DFT results

hexagonal GaPt2Ta (P6_3/mmc) by r²SCAN => field gradient Vzz (Pt) -1.70 ×10²¹ V/m², field gradient's asymmetry (Pt) 0.00